formula; system; functional; remark; result
aqueous complexation equilibrium Cu(C2H3N3)(H2O)2⁺ + C2H3N3 = Cu(C2H3N3)2⁺ + 2 H2O; ligand, in any protonation state: 1,2,4-triazole; ωB97M-V/C-PCM//B3LYP-D4 with no outer waters; the same calculation in ωB97M-V/SMD missed its lab check; binding constant expressed as log10 K at 25 °C 5.0
anation of [Ga(H2O)6]³⁺ by C3H3N2⁻ in aqueous medium to yield [Ga(C3H4N2)(OH)(H2O)4]²⁺ and H2O; ligand, in any protonation state: imidazole; ωB97M-V/SMD//B3LYP-D4 with no outer waters; "this method missed its lab check; the method's mean absolute error on like measurements is 8.1 log units"; "binding constant expressed as log10 K at 25 °C 27.0; Δ_rG° at 25 °C -153.8 kJ mol⁻¹"
aqueous equilibrium [Co(HO2)2(H2O)3] + HO2⁻ ⇌ [Co(HO2)3(H2O)3]⁻; ligand, in any protonation state: peroxide; ωB97M-V/SMD//B3LYP-D4 with no outer waters; "this method missed its lab check; the method's mean absolute error on like measurements is 8.1 log units"; "binding constant expressed as log10 K at 25 °C 6.1; Δ_rG° at 25 °C -34.9 kJ mol⁻¹"
aqueous binding of C4H5NO4²⁻ to [Zn(H2O)6]²⁺ yielding [Zn(C4H5NO4)(H2O)3] + 3 H2O; ligand, in any protonation state: iminodiacetate; ωB97M-V/SMD//B3LYP-D4 with 12 explicit outer waters; "this method missed its lab check; the method's mean absolute error on like measurements is 1.8 log units; a structure keeps a stray imaginary mode"; "binding constant expressed as log10 K at 25 °C 14.1; Δ_rG° at 25 °C -80.2 kJ mol⁻¹"